Calculations on a neutral tin antisite on the platinum site (next to 3 S and 3 Se) in SnPt3S3Se5 (space group Pm) (24-atom supercell, referenced to the pure elements) with r2SCAN+D3(BJ)-ATM+SOC (remark: doubtful: it includes the strain energy of another functional's geometry) yield an E_f of 0.04 eV. Calculations on a neutral F vacancy in FrPbF3 (space group R3c) (30-atom cell) with DFT (PBEsol) yield a total spin moment ms of the cell of 1 μ_B and a largest single-site spin moment (m_max) of 0.191 μ_B. Calculations on Ti4Fe (space group I4/m) with EAM (force field) yield an arithmetic mean of the Voigt and Reuss shear moduli of 26.18 GPa, a Young's modulus (Voigt–Reuss–Hill average) of 73.12 GPa, a single-crystal elastic constant C11 of 172.6 GPa, a single-crystal elastic constant C12 of 63.02 GPa, a single-crystal elastic constant C13 of 114.6 GPa and a single-crystal elastic constant C33 of 134.3 GPa. Calculations on a neutral arsenic antisite on the phosphorus site (site 1 of 2) in In3Ga5P2As6 (space group P1) (32-atom supercell, referenced to the pure elements) with hybrid DFT (HSE06) (remark: doubtful: it includes the strain energy of another functional's geometry) yield an E_f of 0.06 eV. Calculations on the (10-10) surface of BaCu2Si (space group P63/mmc) (7.2 Å film) with DFT (r2SCAN) yield a surface energy γ of 1.04 J/m^2. Calculations on Zr4Ir4Si3Ge (space group Pm) with SevenNet-0 (machine-learned potential) yield an average volume per atom of 16.6 Å³/atom. Calculations on molybdenum incorporated on the germanium sublattice in hexagonal GeO2 (1/9 substitution) with DFT (PBEsol) yield a computed widest gap in the density of states around EF of 3.077 eV and a computed highest occupied to lowest unoccupied eigenvalue gap of 0.000 eV. In experiments on undoped GeO2 (hexagonal, quartz type, P3121), the band gap is 6.6 eV. Calculations on a (11-20)-oriented surface of Mg2PdAl (space group P63/mmc) (10.9 Å thick film) with DFT (r2SCAN) yield a work function of 4.24 eV. With hybrid DFT (HSE06), we obtain for a (001)-oriented surface of HfCoGe (space group Pnma) (3.6 Å thick film) (remark: doubtful) a work function of 3.70 eV. Calculations on W3Mo3Cr2N8 (space group P3m1) with OFR2 (remark: doubtful: it includes the strain energy of another functional's geometry) yield an enthalpy of formation of -0.55 eV atom⁻¹. Calculations on a (010)-oriented film of BeZnSe2 (slab thickness ca. 8 Å, Miller indices {110} in the underlying cubic lattice, Te substitution at the outermost Se positions) with HSE12s yield an ionisation energy of 5.11 eV. Calculations on SrMg3C8 (space group Cm) with DFT (PBEsol) yield a conduction-band effective mass of 0.51 m0. Calculations on gold incorporated on the silver sublattice (site 1 of 2) in Ag2CuAsS4 (space group I-4) (1/8 substitution) with optB88-vdW (remark: doubtful: it includes the strain energy of another functional's geometry) yield a substitution energy of 0.60 eV. Calculations on PuOsB4 (space group Cmmm) with DFT-LDA (remark: not the ground state) yield a density of states within about 0.4 eV of the Fermi energy of 0.891 states/eV per atom, a spin polarisation near the Fermi level of 71.36 % and a largest single-site spin moment (m_max) of 4.083 μ_B. With HISS, we obtain for HfTi2Fe3IrRh2Ga3 (space group Cm) a computed band gap of 1.38 eV. Calculations on chlorine incorporated on the sulfur sublattice in Cu2Al2STe3 (space group C2) (1/4 substitution) with DFT-LDA yield a computed widest gap in the density of states around EF of 0.836 eV and a computed highest occupied to lowest unoccupied eigenvalue gap of 0.000 eV. Calculations on NbRhNi2 (space group Pmmn) with DFT (PBEsol) yield an enthalpy of formation of -0.40 eV atom⁻¹. Calculations on Ge substituting for Al (5-fold site) in CaZn2Al2 (space group Cmme) (1 in 12) with DFT-LDA (remark: doubtful: it includes the strain energy of another functional's geometry) yield a substitution energy of -0.48 eV. With hybrid DFT (HSE06), we obtain for titanium incorporated on the silver sublattice in chalcopyrite AgGaTe2 (1/8 substitution) a computed widest gap in the density of states around EF of 0.931 eV and a computed highest occupied to lowest unoccupied eigenvalue gap of 0.000 eV. In experiments on undoped AgGaTe2 (chalcopyrite, I-42d), the band gap is 1.32 eV (300 K). Calculations on a (001)-oriented film of PtPd8Sn2 (approximately 12 Å thick, indexed in the ordered unit cell, with Ni on the outermost Pd sites) with HSE12s (remark: doubtful) yield a work function of 3.86 eV. With DFT (PBEsol), we obtain for antimony incorporated on the selenium sublattice (site 2 of 5) in Cd4Zn4S3Se5 (space group P3m1) (1/15 substitution) (remark: doubtful: the moment doesn't fit the electron count, so bands are partly filled on this k-mesh) a total spin moment ms of the cell of 0.720 μ_B and a largest single-site spin moment (m_max) of 0.195 μ_B. With DFT (r2SCAN), we obtain for a (110)-oriented surface of ZrPtIn (space group F-43m) (4.5 Å thick film) a surface energy γ of 1.49 J/m^2. Calculations on a 2D form of ordered GaTe0.5Se0.5 (space group P3m1) (1 ML) with PBEsol+D3(BJ) yield an enthalpy of formation of -0.27 eV atom⁻¹. Calculations on SrPbTi6O14 (space group Pm) with MACE-MPA-0+D3(BJ) (machine-learned potential) yield a Debye temperature from elastic constants of 512.1 K. With rVV10, we obtain for neutral interstitial palladium in UPdSb2 (space group P4/nmm) (simulation box of 32 atoms) a density of states within about 0.4 eV of the Fermi energy of 1.404 states/eV per atom, a spin polarisation near the Fermi level of -2.54 %, a total spin moment ms of the cell of 0.673 μ_B and a largest single-site spin moment (m_max) of 2.146 μ_B. With PET-MAD-S 1.6 (machine-learned potential), we obtain for V2Pd2C (space group R-3m) a frequency of the lowest Γ-point optical mode (negative values denote imaginary frequencies) of 71.75 cm-1. With MACE-MPA-0 (machine-learned potential), we obtain for In2TeMoO8 (space group Cmmm) a bulk modulus B of 158 GPa. Calculations on a (110)-oriented surface of Hf3Mn2Pd (space group P4/mmm) (6.7 Å thick film) with DFT (r2SCAN) (remark: doubtful: the reference from which the result counts may be unsound) yield a surface energy γ of 1.83 J/m^2. With DFT (r2SCAN), we obtain for YAuAgAl (space group F-43m) a lattice parameter a of 6.785 Å. Calculations on Ca2AgAuAs2 (space group P-6m2) with DFT (PBEsol) yield an average volume per atom of 21.7 Å³/atom. With r2SCAN+D4, we obtain for selenium incorporated on the sulfur sublattice (site 4 of 6) in CdS (space group Cm) (1/24 substitution) a computed widest gap in the density of states around EF of 1.550 eV and a computed highest occupied to lowest unoccupied eigenvalue gap of 1.550 eV. In the lab, undoped CdS (hexagonal (greenockite)) shows a band gap of 2.42 eV (direct). With DFT (PBEsol), we obtain for arsenic incorporated on the silicon sublattice in SmCuSi (space group P63/mmc) (1/8 substitution) a lattice parameter a of 4.102 Å, a c of 8.080 Å, an average bond length at the dopant site (3 nearest neighbors) of 2.417 Å and a relative variation of the volume per atom of -0.061 %.